Computed values

According to DFT (PBE), neutral barium on the strontium site (Ba_Sr) in BaSrF2I2 (Imma, no. 74) (24-atom cell, from the pure elements) has a defect formation energy of -0.2 eV. According to DFT (r2SCAN), the (010) surface of YNiC2 (Amm2) (4.5 Å film) has a N(E) within ~0.2 eV of E_F of 0.701 states/eV per atom. At the DFT (PBEsol) level, In5AlAs2P4 (Pmm2, no. 25) shows a calculated energy band gap of 0.5 eV. At the DFT (LDA) level, a neutral Zn vacancy in ZnO (F-43m) (32-atom cell, O-rich) (remark: doubtful: it includes the strain energy of another functional's geometry) shows a defect formation energy of 2.8 eV. At the DFT (LDA) level, the B20 CoGe (001) surface (P2_13, no. 198) (9.2 Å film) (remark: doubtful: it includes the strain energy of another functional's geometry) shows a γ_surf of 1.7 J/m2. At the DFT (r2SCAN) level, the Ru2PtNi (110) surface (P4mm, no. 99) (5.7 Å film) shows a vacuum work function of 5.0 eV. According to DFT (PBEsol), the fcc Ti (111) surface (14.2 Å film) has a N(E) within ~0.2 eV of E_F of 1.892 states/eV per atom. According to DFT (PBEsol), the ordered Mg0.5Hg0.5S (110) surface (P4/mmm, no. 123) (8.1 Å film) has a vacuum work function of 5.0 eV. At the DFT (PBEsol) level, the β-MnO2 (100) surface (6.7 Å film) (remark: not the ground state; doubtful: it includes the strain energy of another functional's geometry) shows a γ_surf of 1.1 J/m2. At the DFT (PBE) level, Ga2AlPAs2 (P3m1, no. 156) (remark: doubtful) shows a low-frequency dielectric constant of 14. At the rev-vdW-DF2 level, a nanosheet of PbSi3C3Sn (R3m, no. 160) (2 layers) shows an energy of cleavage of 0.5 J/m2. According to DFT (r2SCAN), Pb substituting for Al (site 2 of 4) in Al8As7Sb (C2) (1 in 16) has a total spin moment m_s of the cell of 1 Bohr magnetons and a largest on-site spin moment of 0.103 Bohr magnetons. At the DFT (PBEsol) level, a selenium atom occupying a chlorine lattice site (Se_Cl) in Li3OCl (Pm-3m, no. 221) (1 in 8) shows an energy of substitution of 2.8 eV. According to DFT (PBE), MnZnO2 (P1) has a calculated energy of the lowest unoccupied state relative to the highest occupied state of 0.000 eV. Experimentally, BeTe (F-43m) has a = 5.59 Å (zincblende) and a density of 5.09 g/cm³. At the DFT (PBEsol) level, BeTe (F-43m, no. 216) shows a unit cell dimension a of 5.607 Å, a D_calc of 5.147 g/cm^3, a mean nearest-neighbour distance of 2.428 Å and a shortest interatomic distance d_min of 2.428 Å. According to MACE-MPA-0 (machine-learned potential), N substituting for O in OsO2 (P42/mnm) (1 in 16) (remark: doubtful: it relaxed to a cell whose proportions differ from the given one's by over 8%) has an energy of substitution of 2.5 eV.